DFT results

Compound; Case; Theory; Remark; Result
amorphous HfO2 with 6.7 OH per 100 Å² of surface; "H2O adsorbed on a full inhibitor layer of HCOOH (bound by HCOOH + OH* → CHO2* + H2O; 6.7 per nm²), in-plane cell area 1.19 nm²"; r2SCAN+rVV10; one patch of a glass that a learned potential made; "change in surface dipole moment per simulation cell upon adsorption (positive when its positive end faces outward) 0.27 e Å; zero-point energy correction to the adsorption energy 0.13 eV; ΔS_ads (harmonic, 250 °C, 1 bar) -154 J/(mol K)"
clean TiN(100) surface; "MoO2Cl2 adsorbed on a full inhibitor layer of 1,3-diisopropylimidazol-2-ylidene (bound by IiPr → C9H15N2* + ½ H2; 1.7 per nm²), 1.78 nm² periodic slab, gas held at 10 Pa"; transition-state theory on r2SCAN+rVV10; "not checked against measurements; its electronic state is in doubt; with estimated vibrations"; base-10 logarithm of the equilibrium fractional coverage of the intact adsorbate at 400 °C, without reactions 0.0
amorphous SiO2 with 4.1 OH per nm²; "MoO2Cl2 adsorbed on a full inhibitor layer of phenylphosphonic acid (bound by PhPO3H2 + OH* → PC6H6O3* + H2O; 3.4 per nm²), less one molecule per cell,, 1.45 nm² cell"; transition-state theory on HSE06-D3(BJ)//r2SCAN+rVV10; "not checked against measurements; one patch of a glass that a learned potential made; the slab has a lower form; with estimated vibrations"; "activation energy for molecular desorption from the Arrhenius equation at 400 °C 1.52 eV; log10 of the rate constant for non-dissociative desorption in s⁻¹ at 250 °C 3.5; log10 of the rate constant for non-dissociative desorption in s⁻¹ at 400 °C 6.7; log10 of the rate constant for non-dissociative desorption in s⁻¹ at 550 °C 8.8"
clean tungsten (110) surface; "reaction C5H7N2* + H2O → IMe + OH* at a full inhibitor layer of 1,3-dimethylimidazol-2-ylidene (bound by IMe → C5H7N2* + ½ H2; 3.4 per nm²), in-plane cell area 1.48 nm²"; RPBE//r2SCAN+rVV10; "r2SCAN+rVV10 missed its lab check on layers' densities and losses; other bonds change too"; "activation energy from the adsorbed state 0.65 eV; E_TS − E(separated reactants) 0.83 eV; adsorbed-product state energy with respect to the isolated reactants 0.02 eV; reaction energy including product desorption, relative to the separated reactants -0.95 eV; byproduct desorption energy, E_des -0.97 eV"